Computed values

crystal & space group & functional & result \\
\hline
ordered K$_{1.5}$Li$_{0.5}$CrO$_{4}$ & P-3m1 & r²SCAN shifted to the HSE06 gap & RI at 589 nm (polarization ⊥ c) 1.94; n$_{c}$(589 nm) 1.98 \\
Fe$_{2}$AlSi & P4/mmm & r2SCAN & plasma frequency 5.18 eV; root-mean-square Fermi velocity 4.19 ×10⁵ m/s; bulk resistivity × electron mean free path 8.56 ×10⁻¹⁶ Ω m²; minimum unscreened plasma frequency 5.15 eV; max. plasma freq. 5.20 eV; ρ$_{0λ}$ along the best axis 8.53 ×10⁻¹⁶ Ω m² \\
WRh$_{6}$Sb & P4/mmm & r2SCAN & R(450 nm) 67 %; R(550 nm) 69 %; R(633 nm) 69 %; R(650 nm) 68 % \\
Sc$_{5}$PtCu$_{2}$ & I4/mcm & r2SCAN & DOS at the Fermi level (SOC included) 1.01 per eV per atom; cohesion energy calculated with SO coupling 4.62 eV per atom \\